Simulation summary

Q: What does PBE0-D3(BJ) give for the gas-phase reaction SnI4 + HF → SnFI3 + HI?
A: The size of the imaginary frequency along the reaction coordinate at the transition state is 539 1/cm, the transition-state F-H bond length (bond being broken) is 1.218 Å, the transition-state Sn-I bond length (bond being broken) is 3.295 Å, the I···H separation in the TS structure for the nascent bond is 1.825 Å and the Sn···F separation in the TS structure for the nascent bond is 2.066 Å.

Q: What does BEEF-vdW on rev-vdW-DF2 geometries give for an ordered monolayer of the alkyne C10H18 (R-C≡CH → RCC* + ½ H2, R = octyl) on pristine Au(111) (2-molecule cell, 3.92 molecules/nm²) (remark: not checked against measurements; without the herringbone reconstruction)?
A: The ΔE_rxn per molecule (vs uncoated surface + gas, negative if favourable) is 0.22 eV and the work function Φ of the uncoated substrate is 5.39 eV.

Task: estimate the RPBE-D3//r²SCAN+rVV10 result for SF6 adsorbed on a bare InP(110) slab (coverage 0.68 per nm², reacted: split into SF3 (unbound), 2 × F (on In) and F (on P), 3 S-F bonds opened) (remark: the same calculation in r2SCAN+rVV10 missed its lab check; other products may be lower).
Answer: reactive adsorption energy E_ads vs. gas-phase adsorbate (more negative = stronger binding) -2.80 eV

Task: estimate the HSE06-D3(BJ)//r²SCAN+rVV10 result for the reaction O-H* + MoCl5 → O-MoCl4* + HCl at a full inhibitor layer of (dimethylamino)trimethylsilane (bound by SiMe3(NMe2) + H* → SiC3H9* + C2H7N; 2.5 per nm²), less one molecule per cell, on amorphous Si2N2O with 1.7 NH2, 3.4 OH and 3.4 NH per nm² (1.18 nm² cell) (remark: not checked against measurements; an unconfirmed saddle; its edge-sharing tetrahedra may be unusually reactive; its electronic state is in doubt; one patch of a glass that a learned potential made; the slab has a lower form).
Answer: activation energy Ea referenced to the adsorbed state 0.40 eV